Within rev-vdW-DF2, the band of the torsion of OH bonded to B (mixed with the skeletal bend at B bonded to three O; the lower in wavenumber of 2 such; 2 modes per cell) at the reacting site before the step B-O-H* + Hf(NMe2)4 → B-O-Hf(NMe2)3* + HNMe2 (earlier: BCl3 binds at O-H and loses Cl as HCl, then H2O replaces the grafted group's Cl with OH, releasing HCl (twice)) on (101) surface of α-cristobalite SiO2 with 4.9 Q³ silanols/nm² (simulation cell of 1.6 nm²) (remark: such values missed their lab check in r2SCAN+rVV10; less sure, as it couples to atoms that were held) is found to have a harmonic wavenumber (intensity-weighted mean) of 490 cm-1.